Cu$_{4}$TlS$_{3}$ [P4/mmm, no. 123], DFT-r2SCAN optimised crystal structure / HSE06 / (ρ₀λ)_a, constant mean free path 21.6 ×10⁻¹⁶ Ω m² / c-axis ρ₀λ figure of merit in the constant-mean-free-path approximation 97.8 ×10⁻¹⁶ Ω m² / constant-mean-free-path ρλ (harmonic mean over the three principal axes) 29.2 ×10⁻¹⁶ Ω m²
NiAs-type nickel bismuthide, DFT-r2SCAN optimised crystal structure / LAK / (ρ₀λ)_a, constant mean free path 8.77 ×10⁻¹⁶ Ω m² / c-axis ρ₀λ figure of merit in the constant-mean-free-path approximation 10.3 ×10⁻¹⁶ Ω m² / constant-mean-free-path ρλ (harmonic mean over the three principal axes) 9.23 ×10⁻¹⁶ Ω m²